With B2GP-PLYP-D3(BJ)//ωB97X-D3(BJ), we obtain for the gas-phase dissociative ionization e⁻ + PhNO2 → Ph + NO2⁺ + 2 e⁻ (parent molecule: nitrobenzene) (remark: this method's mean absolute error is over its lab check's limit) a thermodynamic threshold (T = 0 K) of 12.59 eV. With r²SCAN-D4//ωB97X-D3(BJ), we obtain for the gas-phase dissociative ionization e⁻ + AlMe(NH2) → AlMe + NH2⁺ + 2 e⁻ (remark: not checked against measurements) a thermodynamic threshold (T = 0 K) of 14.23 eV.